Computed values

| formula | symmetry | case | method | remark | result |
|---|---|---|---|---|---|
| hydroxylated wurtzite ZnO(0001) (5.6 bridging OH/nm²) | - | surface Zn atom (bonded to 4 O; 1.3 Å below the adsorbate-free surface's top heavy atom; one of 2 alike) beside reacted HCl (split into Cl (on Zn) and H (on O)), surface coverage 0.92 nm⁻² | PBEsol ΔSCF on r2SCAN+rVV10 geometries | its lab check passed, but had no case like this; the slab has an unscreened polarization field; the slab's own field lowers the top's lines by roughly 0.2 eV against the substrate's; other products may be lower | Zn 2p3/2 chemical shift referenced to the substrate's own Zn 2p3/2 line 0.43 eV |
| interstitial oxygen in amorphous InGaZnO4 quenched at 270 K/ps | - | site that relaxes to a peroxide ion in charge state 0, with one O bonded to two Ga at 1.98 and 2.12 Å and the second O to two In at 2.09 and 2.22 Å | DD-PBE0 | a learned potential made the glass; not checked against measurements, and a related check on crystals missed; a single hole may be bound too weakly; one site in one model; includes a lasting rearrangement of the glass; a lower form of another sort isn't counted | trap depth Ec − Et (-/2-) 2.32 eV; trap level Et − Ev (-/2-) 0.97 eV |
| P at the bcc W Σ5 (210)[001] symmetric tilt GB | - | one segregated atom for every 0.90 nm² of boundary | GGA-PBEsol | only its sign in r2SCAN was checked against measurements; may depend strongly on the coverage | Rice-Wang change in work of separation per solute atom, solute left in its as-cleaved position (negative if embrittling) -0.82 eV |
| HCHO on Ru(0001) + 3.1 Me-amd/nm² precoverage | - | 1.59 nm² cell, Me-amd: N,N'-dimethylacetamidinate | optB88-vdW//rev-vdW-DF2 | the same calculation in rev-vdW-DF2 missed its lab check on clean surfaces; the clean surface's cell may differ in width | ΔΔE_ads vs. clean surface (positive = weaker binding) 0.25 eV |
| a-InZnO (In:Zn = 5:1) | - | O atom (neighbours In at 2.14 Å (which has 6 O), In at 2.19 Å (6 O), In at 2.21 Å (6 O), In at 2.24 Å (4 O); 2.81 Å from the defect) at an O vacancy with one H 2.5 Å away (charge 0; as H on metal; the missing O was bonded to 3 In and 1 Zn; the metals nearest to the vacant site are In at 2.0 Å, In at 2.4 Å, In at 2.5 Å, In at 2.5 Å and Zn at 3.7 Å) | HSE06 on r2SCAN geometries | a learned potential made the glass; it may ionize in a larger cell; this form is never the stable one in HSE06 | atomic s spin population ρs in the PAW sphere 0.008 electrons; p component of the local spin magnetization in the PAW sphere 0.053 electrons |
| oxidative attack of H2O2 on the Si–Si bond of the SiGe model cluster SiF3-Si(SiH3)(GeH3)2 in aqueous solution | - | stepwise oxidation mechanism, 3 additional explicit waters, etchant concentration 1 mol/L | ωB97M-V/SMD//B3LYP-D4 | this method missed its lab check | gas-phase ΔEel part of the activation Gibbs energy at 25 °C -6.0 kJ mol⁻¹; continuum solvation component of the Gibbs free energy barrier at 25 °C 9.7 kJ mol⁻¹; contribution of the zero-point energy change to the free energy of activation at 25 °C 1.9 kJ mol⁻¹; thermal enthalpy component of the free energy barrier at 25 °C -3.0 kJ mol⁻¹; −TΔ‡S (25 °C) 62.6 kJ mol⁻¹ |
| F/a-HfO2 at 6.7 F atoms nm⁻² | - | surface F atom (bonded to Hf; accepting an H bond from O; 1.6 Å below the adsorbate-free surface's top heavy atom) beside intact adsorbed H2O, surface coverage 0.84 nm⁻² | r2SCAN on r2SCAN+rVV10 geometries | one small patch, and a learned potential made the glass; the surface is metastable, as it has a lower form; a bond of the surface opens | Bader effective charge of fluorine in the ground state -0.75 e; net Bader charge of the core-ionized fluorine atom, core-hole charge included 0.02 e |
| CaF2 | Fm-3m | vacancy of Ca next to interstitial F, in its lowest form at each charge | DD-r2SCAN | the supercell may bias an open shell's anisotropy; not checked against measurements | minimum dE_f/dε over defect orientations for biaxial tensile strain in the (001) plane, charge state 0 -130 meV/%; max. slope of formation energy vs. (001) biaxial tensile strain across orientational variants of the defect, charge 0 -75 meV/%; strain derivative of the defect formation energy for uniaxial stress along [110] (tensile strain positive), charge state 0, minimum over defect orientations -53 meV/%; dE_f/dε for uniaxial stress ∥ [110] (ε > 0 in tension, q = 0, max. over orientations) 1 meV/% |
| one adsorbed B atom on the bare (110) surface of NiAl | - | - | r2SCAN+rVV10 | - | dTS(ad–Ni), shortest, lowest-barrier hop 1.77 Å; Δz from the clean surface's topmost atom, at the saddle point of the hop with the lowest activation energy 1.14 Å; atoms-in-molecules (AIM) charge at the saddle point of the minimum-barrier hop -0.79 e; size of the adatom's Hirshfeld spin moment at the activated state of the easiest hop 0.00 μ_B |
| (111) face of bare rhodium | - | ordered monolayer of the thiol C12H10S (R-SH → RS* + ½ H2, R = biphenyl-4-yl) | r2SCAN+rVV10 on rev-vdW-DF2 geometries | not checked against measurements; a small difference, which magnifies errors | reaction energy ΔEr per molecule inserted into the monolayer (from 3.22 to 4.02 molecules/nm², negative if downhill) -2.5 eV; reaction energy ΔEr per molecule inserted into the monolayer (from 4.02 to 4.60 molecules/nm², negative if downhill) -1.3 eV |
| Zn-Si co-doped wurtzite GaN with 8.33% Zn and 8.33% Si on the cation sites | - | (0001) film, εxx = εyy = 0%, single SQS cell (Ga40Zn4Si4N48), lowest unconstrained switching pathway found, 48 f.u. switched | r2SCAN+rVV10 | not checked against measurements | ferroelectric switching barrier 109.3 meV per formula unit |
| amorphous SiO2 surface with 4.1 OH groups per nm² | - | band of the Si-O stretch of OH bonded to Si (mixed with the bend of OH bonded to Si; motion of the slab's own bonds; the higher in wavenumber of 2 such; one mode per cell) at the reacting site after the step O-H* + SiCl4 → O-SiCl3* + HCl, simulation cell of 1.5 nm² | r2SCAN+rVV10 | not checked against measurements; one small patch, and a learned potential made the glass; the product may have lower forms; less sure, as it couples to atoms that were held | IR intensity per cell with the field normal to the surface 0.0 km/mol |